Calculated properties

- GeV2S4 (C2/m): r2SCAN plasma frequency ωp 1.04 eV, Fermi velocity vF (rms) 2.41 ×10⁵ m/s, electrical resistivity times electron MFP 124 ×10⁻¹⁶ Ω m², minimum unscreened plasma frequency 0.59 eV, largest principal plasma frequency 1.32 eV, product of resistivity and electron mean free path along the most favourable axis 71.7 ×10⁻¹⁶ Ω m²